Simulation summary

formula & system & method & remark & result \\
\hline
fluorinated anatase-phase TiO2(001) with 4.7 nm⁻² of terminal F & etch step HBr(g) → Br (on 1 Ti) + H (on 1 O), with the surface's Ti-F formed (HBr splitting its H-Br bond, starting over Ti and O), simulation cell with a 1.28 nm² cross-section parallel to the surface & r2SCAN+rVV10 & the saddle covers only a later part of the step & zero-point correction to the activation barrier from the adsorbed state -0.04 eV; zero-point energy correction to the transition-state energy, relative to the separated reactants -0.01 eV \\
α-cristobalite SiO2(101) with 4.9 single silanols per nm² & reaction O-Cu(acac)* + H2 → O-CuH* + Hacac (co-reactant's ligand exchange; following O-H* + Cu(acac)2 → O-Cu(acac)* + Hacac; the grafted Cu is bonded to one O of the surface), 1.63 nm² cell & r2SCAN+rVV10 & - & zero-point energy correction to the activation energy from the adsorbed state 0.07 eV; zero-point energy correction to the transition-state energy relative to the separated reactants 0.13 eV; ZPE correction to the adsorption energy of the unreacted adsorbed state 0.06 eV; zero-point vibrational energy (ZPVE) correction to the reaction energy between separated reactants and separated products 0.15 eV \\